Computed values

Calculations on a (001) slab of tetragonal WSi2 (I4/mmm) (15.6 Å slab) with AM05 yield a work function φ of 4.4 eV. Experiment gives WSi2 (I4/mmm) a work function of 4.62 eV.
Calculations on a (100) slab of tetragonal CoNiSi4 (P4/nmm) (7.5 Å slab) with DFT (PBEsol) yield a work function φ of 5.0 eV.
Calculations on trigonal Mg6S4SeTe (P3m1) with DFT (PBEsol) yield a lattice parameter a of 4.124 angstrom and a c of 20.14 angstrom.
Calculations on a (11-20) slab of trigonal SnSi2CGe2 (P3m1) (3.8 Å slab) with r2SCAN meta-GGA yield a mean distance to the closest neighbouring atom of 2.112 angstrom, a separation of the film's two opposite outermost atomic planes of 2.694 angstrom and a shortest interatomic distance of 1.785 angstrom.